* InGa [Pmmn]: r²SCAN states at the Fermi level 0.40 per eV per atom
* trigonal Ag2Ca3Ge [P-3m1]: r²SCAN elastic constant (C11) 84.8 GPa, elastic constant (C12) 27.7 GPa, elastic constant (C13) 23.6 GPa, elastic constant (C33) 87.6 GPa, elastic constant (C44) 24.9 GPa, elastic constant (C14) -5.0 GPa
* triclinic Cu5O12As2 [P-1]: r²SCAN energy above hull 68 meV/atom, cohesive energy 3.96 eV/atom, density 4.98 g/cm³
* monoclinic UAg2Cs2S4 [C2/m]: r²SCAN+rVV10 shifted to the HSE06 gap refractive index at 589 nm (nearly perpendicular to the ab plane) 2.24, refractive index at 589 nm (at 8° from a) 2.45, refractive index at 589 nm (along b) 2.47
* monoclinic Ce2TlCs3Te6 [C2/m]: r²SCAN+rVV10 electron density of states mass 28 m_e, effective density of conduction states at 300 K 3.8e+21 per cm³, distance to the next conduction band 0.00 eV, hole mass 2.9 m_e, hole density of states mass 5.4 m_e, effective density of valence states at 300 K 3.2e+20 per cm³
* rhombohedral NiCoCm2O6 [R-3]: r²SCAN+U effective density of valence states at 300 K 8.6e+19 per cm³, distance to the next valence band of its spin 0.05 eV, distance to the valence top of the other spin 0.26 eV
* trigonal Al13Ba7 [P-3m1]: r²SCAN mean Bader basin volume (Ba) 28.1 Å³, mean Bader basin volume (Al) 26.9 Å³
* rhombohedral Mo3WZr2 [R-3m]: r²SCAN nearest neighbours (Mo–Mo) 2.68 Å, nearest neighbours (W–Mo) 2.69 Å, nearest neighbours (Zr–W) 3.15 Å
* monoclinic CoZr2Ge [P21/m]: r²SCAN log moment slope with log volume 4.02, hydrostatic bulk modulus 130 GPa
* orthorhombic IrCr5V6 [Immm]: r²SCAN states at the Fermi level per eV per atom of its element (V 3d) 0.63, states at the Fermi level per eV per atom of its element (Cr 3d) 0.38, states at the Fermi level per eV per atom of its element (Ir 5d) 0.12
* tetragonal Bi2Ag2O2SeS [P4mm]: r²SCAN hole mass (in the ab plane) 0.50 m_e, hole mass (along c) 1.1 m_e
* SrCaAuAs [F-43m]: r²SCAN+rVV10 mean Bader basin volume (Sr) 18.3 Å³, mean Bader basin volume (Ca) 14.5 Å³, mean Bader basin volume (Au) 32.7 Å³, mean Bader basin volume (As) 35.2 Å³